According to HISS, a regular arsenic-arsenic bond near the interface of Al$_{2}$O$_{3}$ with the arsenic-terminated (001) face of GaAs (1.5 Å into the GaAs from interface 2, the lower As-terminated (001) face of GaAs against Al2O3, total charge 0, reaction: As-As + H2O → As-OH + H-As) (remark: one path at one site in one model; may include a change elsewhere in the stack; not checked against measurements) has an E$_{TS}$ − E(site⁰) − E(H$_{2}$O, gas) of 1.66 eV and a final-state energy, E$_{FS}$, with the bare neutral site and H$_{2}$O in the gas phase as the energy zero of -0.02 eV.
At the HISS level, a normal Si-N bond close to the Si(001)/Si$_{3}$N$_{4}$ interface (1.8 Å into the amorphous Si3N4 from interface 1, total charge 0, reaction: among the atoms of Si-N + H2O, a step that breaks Si-N and O-H and forms Si-O and N-H) (remark: one path at one site in one model; a more direct path may be much lower; more than one step, with one saddle converged; not checked against measurements) shows an E$_{TS}$ − E(site⁰) − E(H$_{2}$O, gas) of 1.80 eV.
According to HISS, a regular Si-N bond at the nitrogen-treated SiO$_{2}$/4H-SiC interface, polar faces (1.2 Å into the 4H-SiC from interface 2, the C face, (000-1), of 4H-SiC against nitrided SiO2, total charge 0, reaction: among the atoms of Si-N + H2O, a step that breaks O-H and forms N-H and Si-O) (remark: one path at one site in one model; a more direct path may be much lower; not checked against measurements) has an E$_{TS}$ − E(site⁰) − E(H$_{2}$O, gas) of 1.63 eV.